Simulation summary

ordered In₀.₅Sc₀.₅N (P-6m2) | DFT-LDA (remark: doubtful: it includes the strain energy of another functional's geometry) | relative energy vs. the P-3m1 ordering with 50% heteroatomic pairs: 35.38 meV/atom